r2SCAN+rVV10 predicts that Y4SeS5 (Immm, no. 71) has an electron mass (along a) of 0.23 m_e and an electron mass (along b) of 0.25 m_e.

r2SCAN+rVV10 gives K2NaInCl4 (P2/m, no. 10) an electron mass (along b) of 0.59 m_e, an electron mass (at 6° from c) of 0.63 m_e and an electron mass (at 6° from the normal to the bc plane) of 1.4 m_e.

r²SCAN gives Sr2CuInO3S (P4/nmm, no. 129) an electron mass (in the ab plane) of 0.25 m_e and an electron mass (along c) of 0.34 m_e.

r2SCAN+rVV10 gives Ba2NiZrS5 (Cmc21) an electron mass (along a) of 0.29 m_e, an electron mass (along c) of 1.1 m_e and an electron mass (along b) of 3.2 m_e.

r2SCAN+U predicts that NiFeCrO4 (P21, no. 4) has an electron mass (along c) of 4.3 m_e and an electron mass (along b) of 6.2 m_e.

r2SCAN+rVV10 predicts that Rb6Au2H3Br (C2/m, no. 12) has an electron mass (at 2° from c) of 0.39 m_e, an electron mass (along b) of 0.69 m_e and an electron mass (at 2° from the normal to the bc plane) of 1.9 m_e.

r2SCAN+U gives Li4Mn3SnO8 (C2/m, no. 12) an electron mass (at 17° from the normal to the ab plane) of 2.5 m_e and an electron mass (along b) of 3.6 m_e.

r²SCAN gives NaTbP2S6 (P-1, no. 2) an electron mass (at 5° from [01−1]) of 0.71 m_e, an electron mass (at 13° from the normal to the bc plane) of 1.5 m_e and an electron mass (at 16° from [011]) of 1.9 m_e.

r²SCAN gives SrPbMo2O8 (I-4m2) an electron mass (in the ab plane) of 2.3 m_e and an electron mass (along c) of 1.6 m_e.

r2SCAN+rVV10 predicts that UP2O6F2 (P-3m1, no. 164) has an electron mass (in the ab plane) of 5.8 m_e.

r²SCAN gives Rb2SrP2O6 (C2/m, no. 12) an electron mass (at 9° from the normal to the bc plane) of 0.55 m_e, an electron mass (along b) of 0.59 m_e and an electron mass (at 9° from c) of 0.78 m_e.

r2SCAN+rVV10 gives Rb6H4Se (Cmcm, no. 63) an electron mass (along a) of 1.1 m_e, an electron mass (along b) of 1.4 m_e and an electron mass (along c) of 1.7 m_e.

r2SCAN+rVV10 gives C13H14Cl2CoN2 (Imm2, no. 44) an electron mass (along b) of 11 m_e.

r²SCAN gives LiAg2InCl6 (R3, no. 146) an electron mass (in the ab plane) of 0.47 m_e and an electron mass (along c) of 0.49 m_e.

r2SCAN+rVV10 predicts that Rb3Bi2Cl9 (P321, no. 150) has an electron mass (in the ab plane) of 0.77 m_e and an electron mass (along c) of 0.83 m_e.

r²SCAN gives Rb2BiF6 (P21/c, no. 14) an electron mass (at 10° from the normal to the ab plane) of 1.8 m_e, an electron mass (along b) of 2.0 m_e and an electron mass (at 10° from a) of 2.1 m_e.

r2SCAN+U predicts that AgNi(SO4)2 (P-1, no. 2) has an electron mass (at 16° from [111]) of 5.9 m_e, an electron mass (at 22° from [1−1−1]) of 20 m_e and an electron mass (at 10° from [01−1]) of 31 m_e.

r²SCAN predicts that Ba4Pb2Zn4B14O31 (P1, no. 1) has an electron mass (at 10° from the normal to the ac plane) of 0.63 m_e and an electron mass (at 5° from a) of 1.2 m_e.

r2SCAN+U gives La2Ni2O5 (P42/m, no. 84) an electron mass (in the ab plane) of 3.0 m_e and an electron mass (along c) of 2.0 m_e.

r²SCAN predicts that YScGe2O7 (C2, no. 5) has an electron mass (at 20° from c) of 0.43 m_e, an electron mass (at 20° from the normal to the bc plane) of 0.54 m_e and an electron mass (along b) of 0.55 m_e.

r2SCAN+rVV10 gives Tl2TiI4Cl2 (C2/m, no. 12) an electron mass (along b) of 0.92 m_e, an electron mass (at 17° from [101]) of 1.5 m_e and an electron mass (at 20° from [10−1]) of 4.3 m_e.

r²SCAN predicts that Ba2Ag(BO3)2 (C2/m, no. 12) has an electron mass (along b) of 0.34 m_e.

r2SCAN+rVV10 gives SnS2 (R-3m) an electron mass (in the ab plane) of 0.37 m_e and an electron mass (along c) of 2.2 m_e.

r2SCAN+rVV10 predicts that Rb2Tl2Se3 (C2/m, no. 12) has an electron mass (along b) of 0.31 m_e, an electron mass (at 26° from the normal to the ab plane) of 0.69 m_e and an electron mass (at 6° from [10−1]) of 2.0 m_e.